Computed values

With PBEsol+U, of the electrons alone, at long wavelengths, we obtain for LiNb2O5 (No. 2) a refractive index of 2.384 and a birefringence of 0.240.
With r2SCAN+U, of the electrons alone, at long wavelengths, we obtain for In3GaTi2O10 (P21) a refractive index of 2.240 and a birefringence of 0.143.
Measurements on DyFeO3 (Pnma) find a size of the birefringence of 0.034 (orthorhombic perovskite, at 633 nm). Calculations on DyFeO3 orthoferrite with HSE06, on the structure from r2SCAN+U, of the electrons alone, at long wavelengths yield a refractive index of 2.232 and a birefringence of 0.052.
With r2SCAN, of the electrons alone, at long wavelengths, we obtain for CdAl4As4S (R3m) a refractive index of 2.770 and a birefringence of 0.015.
Calculations on CuCo2SiO5 (C2/m) with HSE06, on the structure from r2SCAN+U, of the electrons alone, at long wavelengths yield a refractive index of 1.876 and a birefringence of 0.066.
With HSE06, on the structure from r2SCAN, of the electrons alone, at long wavelengths, we obtain for Gd2ZrO5 (P21/c) a refractive index of 2.026 and a birefringence of 0.074.
Calculations on Ca2Ti3O8 (C2/m) with HSEsol, of the electrons alone, at long wavelengths yield a refractive index of 2.027 and a birefringence of 0.270.
With HSE06, on the structure from r2SCAN+U, of the electrons alone, at long wavelengths, we obtain for Mn2VO5 (Pnma) a refractive index of 2.266 and a birefringence of 0.261.
As measured, V2O5 (Pmmn) has a refractive index of 2.42. With HSEsol, of the electrons alone, at long wavelengths, we obtain for V2O5 (P4/n) a refractive index of 2.157 and a birefringence of 0.405.
Calculations on SrP (No. 189) with r2SCAN, of the electrons alone, at long wavelengths yield a refractive index of 2.576 and a birefringence of 0.476.
Calculations on La3InTe6 (No. 58) with r2SCAN, of the electrons alone, at long wavelengths yield a refractive index of 3.382 and a birefringence of 0.210.
Calculations on Ti2V2O7 (No. 2) with HSE06, on the structure from r2SCAN, of the electrons alone, at long wavelengths yield a refractive index of 2.375 and a birefringence of 0.138.